First-principles data

DFT-LDA run on SeSnTe (space group I2_12_12_1) (remark: doubtful: it includes the strain energy of another functional's geometry) finished: E_form = -0.1 eV per atom
r2SCAN+D4 run on ordered In0.4Ga0.6P (space group Imm2) finished: E_form = -0.4 eV per atom
DFT (r2SCAN) run on BiSbTe (space group P4/nmm) finished: E_form = 0.1 eV per atom
MACE-MPA-0 (machine-learned potential) run on CuInSn2O6 (copper indium tin oxide) (space group R3) finished: E_form = -1.5 eV per atom
PBEsol+D3(BJ) run on ordered In0.6Al0.4N (space group C2/m) (remark: doubtful: it includes the strain energy of another functional's geometry) finished: E_form = -0.6 eV per atom
DFT (r2SCAN) run on Sc3CoIn3Ge2 (scandium cobalt indium germanide) (space group P-62m) finished: E_form = -0.5 eV per atom
MACE-MPA-0 (machine-learned potential) run on CIn3NP2Si (space group Pm) finished: E_form = 0.1 eV per atom
PET-OMat-S (machine-learned potential) run on intermetallic LiLuNiSn (space group F-43m) finished: E_form = -0.6 eV per atom
DFT (PBEsol) run on ZrSiC2 (space group P63mc) finished: E_form = 0.0 eV per atom
DFT (r2SCAN) run on GePtSiY (space group Cm) finished: E_form = -1.0 eV per atom
PET-MAD-S 1.6 (machine-learned potential) run on Ba7Sc3N2 (barium scandium nitride) (space group I4/mmm) finished: E_form = 0.1 eV per atom
DFT (r2SCAN) run on V2WSi6 (space group C222) finished: E_form = -0.4 eV per atom